Calculated properties

DD-r2SCAN run on Hf1 O4 Zr1 (Pc), N_i, net spin 1 μB at charge +4 and 0 μB at charge +3, in a metastable form at charge +4 (remark: one charge is never the lowest (negative U); such values missed their lab check) finished: effective phonon energy (charge +4, along the +4/+3 configuration coordinate) = 26 meV, relaxation energy (charge +3, from the geometry of charge +4) = 1.33 eV, Huang Rhys factor (charge +3, from the geometry of charge +4) = 40, effective phonon energy (charge +3, along the +4/+3 configuration coordinate) = 29 meV, emission width at 0 K (electron capture at charge +4) = 0.54 eV
r²SCAN run on Ga1 In1 O4 Zn1 (P2/m), O_i–Ga_Zn center, with its cations ordered, net spin 0 μB at charge +1 and 1 μB at charge 0, in a metastable form at charge +1 (remark: one charge is never the lowest (negative U); the pair isn't bound at some charges; one vibration describes it poorly; such values missed their lab check) finished: effective phonon energy (charge +1, along the +1/0 configuration coordinate) = 33 meV, effective phonon energy (charge 0, along the +1/0 configuration coordinate) = 31 meV
r²SCAN run on m-ZrO2, As_O, on the O site with 3 Zr neighbours at a mean 2.09 Å, net spin 1 μB at charge +6 and 0 μB at charge +5, in a metastable form at charge +5 (remark: it has rearranged away from the named sites; one charge is never the lowest (negative U); an unsure charge correction; such values missed their lab check) finished: effective phonon energy (charge +6, along the +6/+5 configuration coordinate) = 25 meV, relaxation energy (charge +5, from the geometry of charge +6) = 1.41 eV, Huang Rhys factor (charge +5, from the geometry of charge +6) = 44, effective phonon energy (charge +5, along the +6/+5 configuration coordinate) = 28 meV, emission width at 0 K (electron capture at charge +6) = 0.55 eV
HISS run on zircon-type HfSiO4, Mn_Hf, net spin 5 μB at charge +2 and 4 μB at charge +1 (remark: the spin is unsure; one vibration describes it poorly; such values missed their lab check) finished: effective phonon energy (charge +2, along the +2/+1 configuration coordinate) = 25 meV, Huang Rhys factor (charge +1, from the geometry of charge +2) = 53, effective phonon energy (charge +1, along the +2/+1 configuration coordinate) = 33 meV, emission width at 0 K (electron capture at charge +2) = 0.57 eV
r²SCAN run on As1 Ga1, V_As–Se_As center, net spin 0 μB at charge 0 and 1 μB at charge -1 (remark: one charge is never the lowest (negative U); the same atoms are lower as another defect; it has rearranged away from the named sites; one vibration describes it poorly; such values missed their lab check) finished: effective phonon energy (charge 0, along the 0/-1 configuration coordinate) = 11 meV, Huang Rhys factor (charge -1, from the geometry of charge 0) = 85, effective phonon energy (charge -1, along the 0/-1 configuration coordinate) = 10 meV
DD-r2SCAN run on 3C-SiC (F-43m), Ga_Si, net spin 1 μB at charge 0 and 0 μB at charge -1 (remark: such values missed their lab check) finished: effective phonon energy (charge 0, along the 0/-1 configuration coordinate) = 42 meV, relaxation energy (charge -1, from the geometry of charge 0) = 0.38 eV, Huang Rhys factor (charge -1, from the geometry of charge 0) = 5.9, effective phonon energy (charge -1, along the 0/-1 configuration coordinate) = 57 meV, emission width at 0 K (electron capture at charge 0) = 0.41 eV
r²SCAN run on alpha-quartz SiO2, V_O–V_O center, net spin 1 μB at charge +1 and 0 μB at charge 0, in a metastable form at charge +1 (remark: one charge is never the lowest (negative U); such values missed their lab check) finished: effective phonon energy (charge +1, along the +1/0 configuration coordinate) = 39 meV, relaxation energy (charge 0, from the geometry of charge +1) = 2.16 eV, Huang Rhys factor (charge 0, from the geometry of charge +1) = 35, effective phonon energy (charge 0, along the +1/0 configuration coordinate) = 57 meV, emission width at 0 K (electron capture at charge +1) = 0.83 eV
HSE run on Si, O_i–Al_Si center, net spin 0 μB at charge +1 and 1 μB at charge 0 (remark: one charge is never the lowest (negative U); one vibration describes it poorly; such values missed their lab check) finished: effective phonon energy (charge +1, along the +1/0 configuration coordinate) = 37 meV, effective phonon energy (charge 0, along the +1/0 configuration coordinate) = 23 meV
HSE run on monoclinic HfO2 (P2_1/c), Ti_Hf–Mg_Hf center, net spin 0 μB at charge 0 and 1 μB at charge -1, in a metastable form at charge 0 (remark: may be a broken-symmetry spin state; one charge is never the lowest (negative U); such values missed their lab check) finished: effective phonon energy (charge 0, along the 0/-1 configuration coordinate) = 24 meV, relaxation energy (charge -1, from the geometry of charge 0) = 1.07 eV, Huang Rhys factor (charge -1, from the geometry of charge 0) = 33, effective phonon energy (charge -1, along the 0/-1 configuration coordinate) = 26 meV
HISS run on bixbyite Y2O3, O_i, net spin 1 μB at charge +1 and 0 μB at charge 0 (remark: such values missed their lab check) finished: effective phonon energy (charge +1, along the +1/0 configuration coordinate) = 28 meV, relaxation energy (charge 0, from the geometry of charge +1) = 1.73 eV, Huang Rhys factor (charge 0, from the geometry of charge +1) = 48, effective phonon energy (charge 0, along the +1/0 configuration coordinate) = 33 meV, emission width at 0 K (electron capture at charge +1) = 0.55 eV
HISS run on O4 Si1 Zr1 (I4_1/amd), Al_Si, net spin 2 μB at charge +1 and 1 μB at charge 0 (remark: the same atoms are lower as another defect; such values missed their lab check) finished: effective phonon energy (charge +1, along the +1/0 configuration coordinate) = 37 meV, relaxation energy (charge 0, from the geometry of charge +1) = 1.43 eV, Huang Rhys factor (charge 0, from the geometry of charge +1) = 30, effective phonon energy (charge 0, along the +1/0 configuration coordinate) = 42 meV, emission width at 0 K (electron capture at charge +1) = 0.57 eV
r²SCAN run on anatase TiO2 (I4_1/amd), Zn_Ti, net spin 1 μB at charge +1 and 0 μB at charge 0 (remark: the same atoms are lower as another defect; such values missed their lab check) finished: effective phonon energy (charge +1, along the +1/0 configuration coordinate) = 34 meV, relaxation energy (charge 0, from the geometry of charge +1) = 1.23 eV, Huang Rhys factor (charge 0, from the geometry of charge +1) = 26, effective phonon energy (charge 0, along the +1/0 configuration coordinate) = 42 meV, emission width at 0 K (electron capture at charge +1) = 0.59 eV
r²SCAN run on beta-Ga2O3 (C2/m), N on O's site next to interstitial H, on the O site with 3 Ga neighbours at a mean 1.91 Å, net spin 1 μB at charge +3 and 0 μB at charge +2, in a metastable form at charge +2 (remark: the pair isn't bound at some charges; such values missed their lab check) finished: effective phonon energy (charge +3, along the +3/+2 configuration coordinate) = 30 meV, relaxation energy (charge +2, from the geometry of charge +3) = 1.45 eV, Huang Rhys factor (charge +2, from the geometry of charge +3) = 47, effective phonon energy (charge +2, along the +3/+2 configuration coordinate) = 26 meV
DD-r2SCAN run on rhombohedral LaAlO3, V_La, net spin 2 μB at charge -1 and 1 μB at charge -2 (remark: such values missed their lab check) finished: effective phonon energy (charge -1, along the -1/-2 configuration coordinate) = 24 meV, relaxation energy (charge -2, from the geometry of charge -1) = 1.41 eV, Huang Rhys factor (charge -2, from the geometry of charge -1) = 45, effective phonon energy (charge -2, along the -1/-2 configuration coordinate) = 27 meV, emission width at 0 K (electron capture at charge -1) = 0.54 eV
r²SCAN run on Ga1 N1, Zn_Ga–Li_Ga center, net spin 2 μB at charge +1 and 1 μB at charge 0 (remark: the spin is unsure; such values missed their lab check) finished: effective phonon energy (charge +1, along the +1/0 configuration coordinate) = 37 meV, relaxation energy (charge 0, from the geometry of charge +1) = 0.87 eV, Huang Rhys factor (charge 0, from the geometry of charge +1) = 19, effective phonon energy (charge 0, along the +1/0 configuration coordinate) = 42 meV, emission width at 0 K (electron capture at charge +1) = 0.49 eV
r²SCAN run on O1 Zn1, Te_O, net spin 0 μB at charge +6 and 1 μB at charge +5 (remark: the same atoms are lower as another defect; it has rearranged away from the named sites; one charge is never the lowest (negative U); an unsure charge correction; one vibration describes it poorly; such values missed their lab check) finished: effective phonon energy (charge +6, along the +6/+5 configuration coordinate) = 18 meV, effective phonon energy (charge +5, along the +6/+5 configuration coordinate) = 19 meV